Computed values

We ran HSE06 on a (11-20)-oriented KAuCl2 surface (space group #194) (film 12.4 angstroms in thickness) and found that its theoretical lowest direct band-gap energy E_dir is 4.778 eV.